Calculated properties

Compound	Symmetry	System	Method	Result
tetragonal Sc$_2$Ga$_8$Al	#123	neutral Al monovacancy, cell size N$_{atoms}$ = 44	HSE06 hybrid DFT	density of states within about 0.4 eV of the Fermi energy 0.286 states/eV per atom
SrPd4In	F-43m	Co substituting for Pd, 1 in 16	PET-OMat-S (machine-learned potential)	substitutional energy 1.1 eV
trigonal Y$_3$NiCu$_2$Al$_3$	#157	neutral Al monovacancy, cell size N$_{atoms}$ = 27	PBEsol+DMFT	largest long-lived d-shell local moment in the paramagnetic state 0.055 Bohr magnetons; largest instantaneous d-electron local moment 0.990 Bohr magnetons
barite-type TlO$_4$Cl	-	(010) face, film thickness 8.6 Å	r²SCAN+rVV10	electron affinity (EA) 2.4 eV